We ran LAK on r²SCAN geometries on an O atom (bonded to 3 In and 1 Ga; 3.36 Å from the defect) at interstitial H (charge -1; as a hydroxyl; nearest metals In at 2.4 Å, Ga at 2.5 Å, In at 2.8 Å, In at 2.8 Å and In at 3.2 Å) in amorphous indium gallium zinc oxide with an atomic ratio of In:Ga:Zn = 2:1:1 (remark: such values missed their lab check; a learned potential made the glass; it may ionize in a larger cell; metals trap two of the electrons, and in HSE06 such forms are almost never as stable as charge +1; includes a lasting rearrangement of the glass) and found that its ¹⁷O NMR quadrupolar coupling parameter C_Q is 1.93 MHz.
When the cleavage of the Si–N bond of the silicon nitride cluster model Si(OH)₃-NHSiH₃ by H₃PO₄ in aqueous solution (2 added explicit waters, c(etchant) = 1 mol/L, along the associative path) is calculated with PBE0-D3(BJ)/SMD//B3LYP-D4 (remark: this method missed its lab check), the ΔGRC relative to isolated reactants (T = 25 °C) is 10.6 kJ mol⁻¹, the Gibbs free energy of the first transition state (Si-O bond formation) relative to the separated reactants at 25 °C is 35.4 kJ mol⁻¹, the Gibbs free energy of the intermediate (adduct) relative to the separated reactants at 25 °C is 1.2 kJ mol⁻¹, the Gibbs free energy change ΔG on going from the separated reactants to the second TS (Si–N scission) at 25 °C is 16.6 kJ mol⁻¹ and the Gibbs energy ΔG of the post-reactive complex relative to the reactants at infinite separation (25 °C) is -43.7 kJ mol⁻¹.
When the band of the bend of OH bonded to two Hf (the 2nd highest in wavenumber of 5 such; one mode per cell) at the reacting site after the step O-H* + TiCl4 → O-TiCl3* + HCl on hydroxylated m-HfO₂(1̄11) surface (OH coverage: 2.3 nm⁻² terminal, 2.3 nm⁻² bridging) (in-plane cell area of 1.3 nm²) is calculated with rev-vdW-DF2 (remark: not checked against measurements; the product may have lower forms), the IIR per cell (E ⊥ surface) is 1.8 km/mol.
When a Co atom (in C11H10Co2O5; bonded to 4 C and Co, and to O of the surface) of the adsorbed product of the step CCTBA → CO* + C11H10Co2O5* (CCTBA dissociates at its Co-C bond) on bare (0001) surface of α-Al₂O₃ (at a coverage of 0.73/nm²) is calculated with PBEsol ΔSCF on r²SCAN+rVV10 geometries (remark: not checked against measurements; the product may have lower forms; less sure for a transition metal in a compound), the core-level Co 2p3/2 binding-energy shift (relative to Co bonded to 5 C and Co in gaseous CCTBA) is -1.44 eV.
When a surface Co atom (bonded to H and 9 Co, and to Ge of the adsorbate; 0.1 Å above the adsorbate-free surface's top heavy atom; one of 2 alike) beside the adsorbed product of the step GeH4 → GeH3* + H* on bare Co(0001) (coverage 1.19 per nm²) is calculated with r²SCAN on r²SCAN+rVV10 geometries (remark: the product may have lower forms), the atoms-in-molecules (AIM) charge on Co in the ground state is -0.05 e, the q_Bader(Co) with the core hole (hole charge included) is -0.12 e, the spin magnetic moment localised on the cobalt site in the ground state (GS) is 1.49 μB and the site-resolved Co spin moment after core-hole creation is 0.35 μB.
We ran RPBE//rev-vdW-DF2 on the reaction Al(CH₃CH(CH₂)CH₃)(CH₃)* → Al(CH₃)* + CH₃CH(CH₂)CH₃* on Al-terminated D023-ZrAl₃(110) (remark: no saddle, as the path falls straight to the products; the top lies below the separated reactants or products) and found that its energy barrier of the proposed pathway from the adsorbed reactant is -0.04 eV.
We ran r²SCAN+rVV10 on rescaled rev-vdW-DF2 geometries on inward transport of fluorine atoms at the (0001)-oriented ruthenium surface (the most weakly bound atom of an adsorbed layer of 5.2 F atoms/nm² (3 per cell), with the others left on the surface, from its most stable site on the surface to that 2.15 to 4.3 Å deep) (remark: not checked against measurements; the saddle leads to a state with a displaced host atom; the saddle leads to a state with another adatom moved) and found that its overall energy barrier without zero-point correction is 7.92 eV.
When random substitution of aluminum by indium in nickel monoaluminide (NiAl) [Pm3̄m, #221] (25.0 defects per 100 lattice sites, i.e. 50% of the Al sublattice) is calculated with LDA on PBEsol geometries, the N(EF) is 0.40 states/(eV atom).
We ran r²SCAN with HSE06 band edges on the point defect Au_La in A-type lanthanum sesquioxide (optimal growth conditions for doping, Au at 0 eV and La at -7.53 eV on a chemical-potential scale where the pure elements are 0) (remark: not checked against measurements) and found that its formation energy (charge -3, Fermi level at VBM) is 11.05 eV, its formation energy (charge -4, Fermi level at VBM) is 13.88 eV and its formation energy with the Fermi level at midgap is 0.99 eV.
When a Si atom (bonded to 3 H and N, and to N of the surface) of intact adsorbed SiH3(NMe2) on bare TiN(100) (coverage 0.86 per nm²) is calculated with RPBE ΔSCF on r²SCAN+rVV10 geometries (remark: its lab check passed, but had no case like this), the Si 2p3/2 core-level binding energy (CLBE, Fermi-level reference, aligned to one measured peak) is 101.56 eV.
We ran RPBE//rev-vdW-DF2 on CH3OH adsorbed on Ir(211) precovered with 1.6 (MeCp) per nm² (1.82 nm² cell) (remark: the same calculation in rev-vdW-DF2 missed its lab check on clean surfaces) and found that its E_ads (negative if bound) is -0.07 eV.
We ran DFT (r2SCAN) on Ni at the coincidence interface of Mo(110) with N-terminated WC-type TaN(0001) (substituting on the most compressed Mo site, one solute atom per 1.05 nm², matched at 15:14 surface cells, rotated by 0.4°, TaN strained by 1.4% and -0.7%) (remark: not checked against measurements; an idealized interface, with no sites tried inside the TaN) and found that its E_seg vs. substitutional solute in bulk Mo (E_seg < 0: segregation favored) is 0.41 eV.
We ran optB88-vdW on rev-vdW-DF2 geometries on an ordered monolayer of the alcohol C12H26O (R-OH → RO* + ½ H2, R = dodecyl) on Al(111) (clean surface) (molecular coverage 4.15 nm⁻², 2 per periodic cell) (remark: not checked against measurements; noisy by about 0.05 eV) and found that its bare-surface work function Φ0 is 4.21 eV.
We ran harmonic transition-state theory on optB88-vdW//rev-vdW-DF2 on the reaction RhF6* → RhF5* + F* on Rh(111) precovered with 9.9 Si per nm² (1.01 nm² cell) (remark: the same calculation in rev-vdW-DF2 missed its lab check on clean surfaces' barriers; may be too fast, as any rise to the separated fragments isn't counted; further bonds break past the saddle) and found that its log10 of the reactive uptake coefficient per gas-surface collision at T = 300 °C is 0.0.
We ran rev-vdW-DF2 on cyclo[CH(SiI₂)CHCHCHCH]* → cyclo[CH(SiI)CHCHCHCH]* + I* on the Si/Ti-terminated C54-TiSi₂(131) surface (axes a < b < c) (remark: this method missed its lab check) and found that its activation barrier relative to the adsorbed reactant is 0.19 eV.
We ran r²SCAN on HSE06 geometries on the point defect K_Ga in monoclinic gallium sesquioxide (charge -1, spin 1/2, on the Ga site with 6 O at a mean 2.00 Å, about C1 symmetry, nucleus: K with 7 O at 2.29 to 2.99 Å, part of the defect, 2.35 Å from the atom with the most spin) (remark: this charge is never the stable one) and found that its eQV_zz/h for the potassium-39 nucleus is 7.07 MHz and its spin density integrated over the atom's Voronoi cell is 0.025 electrons.